DFT results

At the r2SCAN+D3(BJ) level, KLu2NbO6 (R3) shows an average electronic part of the relative permittivity of 3.934, a n_avg (long-wavelength limit, mean over directions) of 1.983 and a birefringence Δn (ne − no) of -0.054. According to DFT-r2SCAN, InGaY2N4 (R3m) (uniaxially strained by +3.6% along [11-20], zero transverse strain) (remark: doubtful) has an average electronic part of the relative permittivity of 7.054 and a n_avg (long-wavelength limit, mean over directions) of 2.656. According to DFT-PBEsol, Na5CuSbAs (R3m) (remark: doubtful) has an average electronic part of the relative permittivity of 9.398 and a n_avg (long-wavelength limit, mean over directions) of 3.066. According to DFT-PBEsol, B5P2AsSb2 (C2) has an average electronic part of the relative permittivity of 10.89 and a n_avg (long-wavelength limit, mean over directions) of 3.300. At the DFT-r2SCAN level, NaRb2TlBr6 (R-3) (at the lattice parameters of NaRb2TlCl6) shows an average electronic part of the relative permittivity of 3.645 and a n_avg (long-wavelength limit, mean over directions) of 1.909. According to DFT-r2SCAN, Sr2Ta2O7 (Cmcm) ([100], [001] shear strain component = +1.12%) has an average electronic part of the relative permittivity of 4.123 and a n_avg (long-wavelength limit, mean over directions) of 2.031. According to DFT-PBEsol, MgCdZnO3 (P21/m) (remark: doubtful) has an average electronic part of the relative permittivity of 5.057, an orientation-averaged phonon thermal conductivity at 300 K of 3.152 W m⁻¹ K⁻¹, an average lattice thermal conductivity of the isotopically pure crystal at 300 K of 3.171 W m⁻¹ K⁻¹ and a n_avg (long-wavelength limit, mean over directions) of 2.249. According to DFT-PBEsol, VCoGe (F-43m) (remark: doubtful) has an average electronic part of the relative permittivity of 28.41 and a n_avg (long-wavelength limit, mean over directions) of 5.330.